Simulation summary

trigonal MgO$_{2}$H$_{2}$ (0001) on rhombohedral B$_{6}$P (0001), lattice match 2 | r2SCAN+rVV10 with HSE06 band edges | VBO (MgO$_{2}$H$_{2}$ relative to B$_{6}$P): 1.01 eV | CBO (MgO$_{2}$H$_{2}$ relative to B$_{6}$P): 4.35 eV